DFT results

Compound; Functional; Remark; Activation energy from the adsorbed reactant [eV]
CCCHCCF2* → CCCHCCF* + F* on θ-CuAl2(101) (Al/Cu-terminated); optB88-vdW//rev-vdW-DF2; "the same calculation in rev-vdW-DF2 missed its lab check; the saddle has no imaginary mode on a rigid slab"; 0.59